Calculated properties

According to DFT-LDA, cubic Co3NiSi8 (cobalt nickel silicide) (Pm-3m) (uniaxial strain ∥ [110]: +1%) has a density of states within about 0.4 eV of the Fermi level of 0.298 states/eV per atom.
According to DFT-LDA, orthorhombic NbMo3S8 (niobium molybdenum sulfide) (Imm2) ([100] axis strained by -2.4%, remaining dimensions unchanged) (remark: doubtful) has a density of states within about 0.4 eV of the Fermi level of 0.245 states/eV per atom.
According to DFT (PBEsol), monoclinic HfTi2TaSi8 (hafnium titanium tantalum silicide) (Pm) (at 2 GPa) has a density of states within about 0.4 eV of the Fermi level of 0.362 states/eV per atom.
According to r2SCAN meta-GGA, monoclinic VW4Ge3Si7 (Cm) (-3.6% (100) biaxial strain) has a density of states within about 0.4 eV of the Fermi level of 0.214 states/eV per atom.
According to DFT (PBEsol), tetragonal intermetallic Ta2NbWCo12 (I4/mmm) (+1.6% (001) biaxial strain) has a density of states within about 0.4 eV of the Fermi level of 1.009 states/eV per atom, an energy relative to the unstrained cell of 7.901 meV/atom and a mean in-plane stress, positive in tension of 6.641 GPa.
At the r2SCAN+rVV10 level, tetragonal Pb3SnRu2O9 (lead tin ruthenium oxide) (P4/mmm) shows a density of states within about 0.4 eV of the Fermi level of 0.198 states/eV per atom, a spin polarisation near the Fermi level of -60.96 % and a largest spin moment on one atom of 1.092 μB.
According to r2SCAN meta-GGA, B-phase VO2 has a density of states within about 0.4 eV of the Fermi level of 0.351 states/eV per atom, a spin polarisation near the Fermi level of 99.98 % and a largest spin moment on one atom of 0.951 μB.
At the rSCAN level, TaNbN2 (P3m1) (-2% uniaxial strain along [11-20]) shows a density of states within about 0.4 eV of the Fermi level of 0.159 states/eV per atom, an energy relative to the unstrained cell of 7.421 meV/atom and a uniaxial stress, positive in tension of -11.40 GPa.
At the r2SCAN meta-GGA level, Nb5Mn5Si6 (P31m) (at 2 GPa) shows a density of states within about 0.4 eV of the Fermi level of 0.536 states/eV per atom, a spin polarisation near the Fermi level of -5.38 % and a largest spin moment on one atom of 3.540 μB.
According to DFT (PBEsol), FePO4 (Cmcm) (+2% biaxial strain in the (001) plane) (remark: doubtful: the average over energy may be far from the value at the Fermi level itself, and can even change the other way) has a density of states within about 0.4 eV of the Fermi level of 0.240 states/eV per atom and a spin polarisation near the Fermi level of -11.54 %.
At the DFT-LDA level, trigonal PbSiCSn (P3m1) (at 4 GPa) shows a density of states within about 0.4 eV of the Fermi level of 0.342 states/eV per atom.
At the r2SCAN meta-GGA level, trigonal TaNb4CrN6 (tantalum niobium chromium nitride) (P3m1) (uniaxial strain ∥ [11-20]: +1.6%) shows a density of states within about 0.4 eV of the Fermi level of 0.292 states/eV per atom, an energy relative to the unstrained cell of 4.237 meV/atom and a uniaxial stress, positive in tension of 8.233 GPa.
According to LDA (VWN), tetragonal Fe2PBr (P4mm) (ferromagnetic configuration) has a density of states within about 0.4 eV of the Fermi level of 0.819 states/eV per atom, a spin polarisation near the Fermi level of -24.86 % and a largest spin moment on one atom of 2.014 μB.
According to DFT (PBE), monoclinic intermetallic Be5Fe2Al4 (C2/m) ((001) plane strained biaxially by -3.6%, remaining dimensions unchanged) has a density of states within about 0.4 eV of the Fermi level of 0.361 states/eV per atom and a mean in-plane stress, positive in tension of -14.55 GPa.
According to DFT (PBEsol), orthorhombic TaGeSi (Pmc2_1) (with the lattice vectors of MoGeSi) has a density of states within about 0.4 eV of the Fermi level of 0.437 states/eV per atom.
At the DFT (PBEsol) level, orthorhombic LaGdCuO4 (lanthanum gadolinium copper oxide) (Cmcm) shows a density of states within about 0.4 eV of the Fermi level of 0.162 states/eV per atom, a spin polarisation near the Fermi level of 18.84 % and a largest spin moment on one atom of 6.764 μB.
According to WC, trigonal intermetallic Ru5Ni (P-3m1) has a density of states within about 0.4 eV of the Fermi level of 0.979 states/eV per atom.
At the DFT (PBE) level, orthorhombic intermetallic Au4In7Bi (Amm2) shows a density of states within about 0.4 eV of the Fermi level of 0.350 states/eV per atom.
At the DFT (PBE) level, trigonal Pb3Si5C4 (P3m1) shows a density of states within about 0.4 eV of the Fermi level of 0.199 states/eV per atom.
At the DFT (PBEsol) level, orthorhombic Nb3TiO8 (niobium titanium oxide) (C222) shows a density of states within about 0.4 eV of the Fermi level of 0.368 states/eV per atom.
At the DFT (PBE) level, hexagonal ScMnSi (scandium manganese silicide) (P-62m) (ferromagnetic configuration) shows a density of states within about 0.4 eV of the Fermi level of 0.624 states/eV per atom, a spin polarisation near the Fermi level of -23.49 % and a largest spin moment on one atom of 2.224 μB.
According to DFT (PBEsol), orthorhombic LiNiO2 (lithium nickel oxide) (Fddd) has a density of states within about 0.4 eV of the Fermi level of 0.415 states/eV per atom.
At the r2SCAN+SOC level, orthorhombic intermetallic Li7Pb2 (Cmmm) shows a density of states within about 0.4 eV of the Fermi level of 0.186 states/eV per atom.
At the DFT (PBE) level, cubic Mg6FeNiO8 (magnesium iron nickel oxide) (Fm-3m) (remark: not the ground state; doubtful) shows a density of states within about 0.4 eV of the Fermi level of 0.491 states/eV per atom and a spin polarisation near the Fermi level of -57.41 %.
At the DFT (PBE) level, Fe13Sn3 (Pm-3m) (at 10 GPa) shows a density of states within about 0.4 eV of the Fermi level of 0.888 states/eV per atom, a spin polarisation near the Fermi level of -16.04 % and a largest spin moment on one atom of 2.556 μB.
At the rev-vdW-DF2 level, filled skutterudite LaRu4P12 shows a density of states within about 0.4 eV of the Fermi level of 0.207 states/eV per atom.
According to DFT (PBEsol), Zr4CN3 (Pmmm) (at 3 GPa) has a density of states within about 0.4 eV of the Fermi level of 0.292 states/eV per atom.
According to BLYP, Nb4Pd3P8 (P-4m2) has a density of states within about 0.4 eV of the Fermi level of 0.418 states/eV per atom.
According to revPBE, orthorhombic TiNbSi4 (titanium niobium silicide) (Pmma) (-3% (001) biaxial strain) has a density of states within about 0.4 eV of the Fermi level of 0.355 states/eV per atom.
At the MS2 level, tetragonal intermetallic MnZn3 (P4/mmm) (+1.6% (001) biaxial strain) shows a density of states within about 0.4 eV of the Fermi level of 0.370 states/eV per atom and a largest spin moment on one atom of 3.049 μB. Experiment gives unstrained MnZn3 (α) an ordered moment of 2.5 μB (for Mn, neutron diffraction).
According to DFT-LDA, MoReS2Te2 (Pm) (at 8 GPa) (remark: doubtful: the average over energy may be far from the value at the Fermi level itself, and can even change the other way) has a density of states within about 0.4 eV of the Fermi level of 0.244 states/eV per atom.
At the revTPSS level, Ir5Sn7 (I4mm) (+3% uniaxial strain along [001], other dimensions held) (remark: doubtful) shows a density of states within about 0.4 eV of the Fermi level of 0.373 states/eV per atom.